DFT results

Formula	Space group	System	Method	γ_surf [J m⁻²]
trigonal CsPd3Tl2(0001) slab	P-3m1	alt. termination	r2SCAN+rVV10	0.6
L12 La3In(111) slab	Pm-3m	-	GGA-PBE	0.7
CaRuSiH	P4/nmm	(103) surface	r2SCAN+rVV10	1.3
MgRh2Sn	Fm-3m	(110) surface	r²SCAN	1.4
tetragonal LaThPa8(001) slab	P4/nmm	-	r²SCAN	0.6
Li2PtSn	F-43m	(111) surface	r²SCAN	0.8
orthorhombic La2Ni2In(010) slab	Cmmm	non-spin-polarized	GGA-PBE	0.9
hexagonal YAgSi(10-11) slab	P-62m	-	r²SCAN	1.4
α-PbO2	Pbcn	(110) surface	r2SCAN+rVV10	1.1
trigonal Mg3Ti2O5(10-12) slab	P-3m1	-	r²SCAN	1.4
rhombohedral LaThN2(10-17) slab	R-3m	-	r²SCAN	1.1
AuCu3-type YIn3(211) slab	Pm-3m	-	GGA-PBE	0.8
cubic MgNi3C(111) slab	Pm-3m	-	r²SCAN	2.0
monoclinic CsPdSi(001) slab	C2/m	-	r2SCAN+rVV10	0.1
RhPtGe	Pnma	(101) surface	r²SCAN	1.6
cubic YbPt(110) slab	Pm-3m	-	r2SCAN+rVV10	1.3
orthorhombic K2PdO2(011) slab	Immm	-	r2SCAN+rVV10	0.6
monoclinic Ba2AuO2I(001) slab	C2/m	-	r2SCAN+rVV10	0.3
tetragonal CsBePS4(310) slab	I-4	-	r2SCAN+rVV10	0.3
orthorhombic HfMoGe(112) slab	Pnma	-	r²SCAN	2.1
Ca(NH2)2	I41/amd	(101) surface	r2SCAN+rVV10	0.3
hexagonal BaPd2(0001) slab	P6/mmm	-	GGA-PBE	0.8
hexagonal NbB2(10-11) slab	-	-	r²SCAN	1.8
Ce2Ir5B2	R-3m	(0001) surface	GGA-PBE	2.0